formula & symmetry & functional & result \\
\hline
LaNi2Cu & R-3m & r2SCAN & unscreened Drude plasma frequency ħω_p 3.37 eV; smallest principal Drude plasma energy ħω_p 2.74 eV; lowest bulk plasmon energy 10.11 eV; −ε′/ε″ (633 nm) 0.14; solar absorptivity of the opaque material 40 %; light transmittance τv of a 10 nm layer 22 % \\
Lu6NpO12 & R-3 & HSE06 & theoretical min. direct gap 3.76 eV \\
Fr2NaDyBr6 & Fm-3m & r2SCAN+rVV10 & electron effective mass for density of states calculations 4.2 mₑ; effective density of states for electrons at room temperature 2.1e+20 cm⁻³; E_CB2 − E_CB1 0.00 eV; hole effective mass 1.9 mₑ; m*_DOS,h 7.3 mₑ; effective density of states for holes at room temperature 5e+20 cm⁻³ \\
BiCoTeO6 & P-31c & r2SCAN+U & Co NQCC (absolute value) 2.62 MHz; highest NQR transition frequency for Co 0.562 MHz; Vzz(Te) 4.77 ×10²¹ V/m²; (Vxx − Vyy)/Vzz at the Te site 0.00; Vzz(O) -11.0 ×10²¹ V/m²; (Vxx − Vyy)/Vzz at the O site 0.65 \\
Hf2ZrRh3 & P-3m1 & r2SCAN & abs. cross section per particle volume (small sphere in water, 400–700 nm) 20 μm²/μm³; abs. cross section per particle volume (small sphere in water, 700–1350 nm) 5.5 μm²/μm³ \\
KYZnSe3 & Cmcm & r2SCAN with spin–orbit coupling & energy separation of the spin-split valence bands 0.00 meV; valence-band spin-splitting coefficient α 0.00 eV Å; energy separation of the spin-split conduction bands 0.00 meV; k-linear conduction-band spin-splitting coefficient 0.00 eV Å \\
La2Ni3CuSn4 & P-4m2 & r2SCAN & plasma frequency 4.52 eV; square root of the mean-square Fermi velocity 5.80 ×10⁵ m/s; interconnect figure of merit ρλ 14.3 ×10⁻¹⁶ Ω m²; lowest plasma frequency ωp 4.00 eV; maximum plasma frequency 4.77 eV; ρλ along the most favorable axis 12.7 ×10⁻¹⁶ Ω m² \\
Ce2MgNi2 & P4/mbm & r2SCAN & real part of the dielectric constant at a wavelength of 633 nm -0.55; absorptive part ε2 of the complex permittivity for 633 nm light 21 \\
YPd2Cu3 & P6/mmm & r2SCAN & C11 207 GPa; C12 104 GPa; C13 87.8 GPa; C33 246 GPa; C44 45.6 GPa \\
Sc4Co3Pd & P4/mmm & r2SCAN & ρ × λ (worst axis) 15.4 ×10⁻¹⁶ Ω m²; transport spin polarization Pt 71 % \\
CoRh2Ir & I4/mmm & r2SCAN & nearest-neighbour Co–Ir distance 2.66 angstrom; shortest Rh–Rh distance 2.66 angstrom \\
BaCaPdAu & R3m & r2SCAN & electronic DOS at the Fermi energy 0.44 per eV per atom \\
AgSb2Te3 & Immm & r2SCAN+rVV10 & Ag 4d PDOS per atom integrated over occupied states 9.9; occupied Ag 4d band centre relative to EF -4.61 eV; Sb 5s PDOS per atom integrated over occupied states 1.9; occupied Sb 5s band centre relative to EF -9.37 eV; Sb 5p PDOS per atom integrated over occupied states 2.9; occupied Sb 5p band centre relative to EF -3.92 eV \\
AgPdPt2O6 & Cmmm & r2SCAN & interband ε2 at 0.5 eV 4.3; interband ε2 at 0.75 eV 5.4; interband ε2 at 1 eV 2.7; interband ε2 at 1.25 eV 2.4; interband ε2 at 1.5 eV 1.6; interband ε2 at 2 eV 9.9 \\
Sr2Pd3Bi4 & Fmmm & r2SCAN+rVV10 & Bader partial charge averaged over Sr sites 1.40 e; Bader partial charge averaged over Pd sites -0.58 e; Bader partial charge averaged over Bi sites -0.27 e \\
LaGaOSe2 & Pca2_1 & r2SCAN shifted to the HSE06 gap & refractive index for 589 nm light polarised parallel to the a-axis 2.56; refractive index n along [010] at λ = 589 nm 2.77; refractive index for 589 nm light polarised parallel to the c-axis 2.61 \\
RbMgInF6 & Imma & HSE06 & theoretical min. direct gap 7.01 eV; theoretical fundamental gap including spin–orbit effects 6.90 eV \\
Ba2CaAg2CuF14 & C2/c & r2SCAN+U & Cu NQCC (absolute value) 112 MHz; highest NQR transition frequency for Cu 57.5 MHz \\
Nb5V2 & I4/mmm & r2SCAN & shear modulus 32.4 GPa; E 90.6 GPa; Poisson's ratio 0.40; ρ 7.91 g/cc; bulk modulus 146 GPa; universal elastic anisotropy index 1.2 \\
ZrPdAuGa & F-43m & r2SCAN & N_4d(EF) of Zr in states/(eV·Zr atom) 0.74; N_4d(EF) of Pd in states/(eV·Pd atom) 0.21; N_5d(EF) of Au in states/(eV·Au atom) 0.12; N_4s(EF) of Ga in states/(eV·Ga atom) 0.026; N_4p(EF) of Ga in states/(eV·Ga atom) 0.31 \\
ZnCoRhO4 & Imma & r2SCAN+U & ΔE_hull 9 meV atom⁻¹; ρ 6.77 g/cc \\
ThRhSi3 & I4mm & r2SCAN & formation energy per atom -0.83 eV per atom \\
C16H7CuN9 & P-1 & r2SCAN+rVV10 & opposite-spin valence band edge below the VBM 0.02 eV; CBM offset between the two spin channels 1.24 eV \\
Zn2FeTa2O8 & C2/c & r2SCAN+U & electron effective mass for density of states calculations 5.8 mₑ; effective density of states for electrons at room temperature 3.5e+20 cm⁻³; separation between the lowest conduction band and the next one of the same spin 0.06 eV; m*_DOS,h 26 mₑ; effective density of states for holes at room temperature 3.4e+21 cm⁻³; VB1–VB2 splitting in the spin channel of the VBM 1.25 eV \\
PdAu5Sn8 & I-4 & r2SCAN & ρ × λ (worst axis) 16.9 ×10⁻¹⁶ Ω m² \\
Na2EuP4O12 & P4/nbm & r2SCAN & opposite-spin valence band edge below the VBM 5.64 eV; CBM offset between the two spin channels 0.07 eV \\
NbFeAs & F-43m & r2SCAN & ΔE_hull 79 meV atom⁻¹; cohesion energy 5.10 eV per atom; ρ 8.18 g/cc \\
NaNi4(CO3)3(OH)3·3H2O & P63 & r2SCAN+U+rVV10 & Bader partial charge averaged over Na sites 0.89 e; Bader partial charge averaged over Ni sites 1.38 e; Bader partial charge averaged over H sites 0.61 e; Bader partial charge averaged over C sites 2.36 e; Bader partial charge averaged over O sites -1.27 e \\
CsCr5S8 & C2/m & r2SCAN & C46 8.9 GPa \\
VRhGe & P4/nmm & r2SCAN & total magnetic moment per atom 0.00 μB/atom \\
Y11Ir5O28 & P1 & HSE06 & size of the largest magnetic moment inside any iridium atomic sphere 0.92 μ_B; size of the largest magnetic moment inside any oxygen atomic sphere 0.18 μ_B \\
CoRuRh2 & P4/mmm & r2SCAN & Vzz(Co) 2.76 ×10²¹ V/m²; (Vxx − Vyy)/Vzz at the Co site 0.00; Co NQCC (absolute value) 28.0 MHz; highest NQR transition frequency for Co 6.00 MHz; Vzz(Ru) -1.92 ×10²¹ V/m²; (Vxx − Vyy)/Vzz at the Ru site 0.00 \\